Computed values

* SrZrV2O8 in C2/m: r²SCAN wavenumber of the highest-lying longitudinal polar phonon 995 cm^-1